DFT results

Task: estimate the GAM result for RbAgTe (rubidium silver telluride) [P6$_3$/mmc].
Answer: m$_e$* 0.07 m_e

Q: What does vdW-DF-cx give for Mg2CdZn2Se5 [R3m]?
A: The m$_e$* is 0.12 m_e.

Q: What does HSE give for the K-Ga-Sn compound KGaSn [P6$_3$/mmc]?
A: The m$_e$* is 0.03 m_e.

Task: estimate the vdW-DF2 result for Na$_2$CdSnCl$_6$ (sodium cadmium tin chloride) [R3] (remark: doubtful).
Answer: m$_e$* 0.98 m_e

Q: What does GGA-PBEsol give for AgO$_2$Sb [C2/c]?
A: The m$_e$* is 0.70 m_e.

Task: estimate the LDA result for Ba$_2$HfPtO$_6$ (barium hafnium platinum oxide) [Fm$\bar{3}$m] (remark: doubtful).
Answer: m$_e$* 0.47 m_e

Q: What does GGA-PBEsol give for FrCu$_3$S$_2$ (francium copper sulfide) [P$\bar{3}$m1]?
A: The m$_e$* is 0.44 m_e.

Task: estimate the r²SCAN result for LiNbO$_6$Se [R3].
Answer: m$_e$* 0.71 m_e

Task: estimate the MGGAC result for CsK$_2$I$_3$ (cesium potassium iodide) [P$\bar{3}$m1].
Answer: m$_e$* 0.40 m_e

Task: estimate the GGA-PBEsol result for KNa2VO8 [I-42m].
Answer: m$_e$* 2.43 m_e

Task: estimate the GGA-PBEsol result for Sr$_3$Hf$_2$PbO$_9$ (strontium hafnium lead oxide) [P$\bar{3}$m1].
Answer: m$_e$* 0.45 m_e

Task: estimate the LDA result for NiZnSn$_2$O$_6$ (nickel zinc tin oxide) [R3] (remark: doubtful: the gap is so narrow that the bands may be inverted).
Answer: m$_e$* 0.21 m_e

Task: estimate the r²SCAN result for Na$_3$Ag$_2$AuC$_6$ (sodium silver gold carbide) [C2/m].
Answer: m$_e$* 0.33 m_e

Q: What does GGA-PBEsol give for BaF$_4$Ge [Amm2]?
A: The m$_e$* is 0.64 m_e.

Q: What does r²SCAN give for FeSeTe [Pmn2$_1$]?
A: The m$_e$* is 1.40 m_e.

Q: What does r2SCAN+rVV10 give for GaBNAs [Amm2]?
A: The m$_e$* is 0.57 m_e.

Task: estimate the GGA-PBEsol result for Tl$_2$MgF$_4$ (thallium magnesium fluoride) [I4/mmm].
Answer: m$_e$* 0.41 m_e

Task: estimate the r2SCAN+D4 result for Cs2SI4 [I4/mmm].
Answer: m$_e$* 0.59 m_e

Task: estimate the GAM result for Cd$_2$HgBe$_2$S$_5$ (cadmium mercury beryllium sulfide) [R3m].
Answer: m$_e$* 0.23 m_e

Task: estimate the v2-sregTM result for AlAs$_2$In$_5$P$_4$ [P3m1].
Answer: m$_e$* 0.07 m_e

Q: What does TASK give for Ba$_2$IP [R3m]?
A: The m$_e$* is 0.60 m_e.

Task: estimate the r²SCAN result for barium orthothiosilicate [P2$_1$/m].
Answer: m$_e$* 0.94 m_e

Task: estimate the HSE06+D3(BJ) result for MgAu$_2$F$_8$ (magnesium gold fluoride) [C2/m].
Answer: m$_e$* 1.18 m_e

Q: What does r2SCAN+SOC give for Cu$_2$S$_3$SeSiZn [Cm]?
A: The m$_e$* is 0.21 m_e.

Task: estimate the LMBJ result for NaGaS2 [P-3m1].
Answer: m$_e$* 0.58 m_e

Task: estimate the MS0 result for KInCl3 [R3].
Answer: m$_e$* 0.63 m_e

Q: What does r2SCAN+rVV10 give for BrHILu [P6$_3$mc]?
A: The m$_e$* is 0.70 m_e.

Q: What does r2SCAN+SOC give for CdSn$_2$I$_6$ (cadmium tin iodide) [C2/m]?
A: The m$_e$* is 0.42 m_e.

Task: estimate the mBEEF result for ordered Mg$_{0.75}$Zn$_{0.25}$Se [R$\bar{3}$m].
Answer: m$_e$* 0.29 m_e

Task: estimate the GGA-PBEsol result for YCuSnS3 [Ama2].
Answer: m$_e$* 0.82 m_e

Q: What does TASK give for In$_5$AlP$_6$ (indium aluminum phosphide) [P$\bar{4}$m2]?
A: The m$_e$* is 0.15 m_e.

Task: estimate the HLE17 result for AlGa$_2$P$_2$Sb [I$\bar{4}$m2].
Answer: m$_e$* 0.12 m_e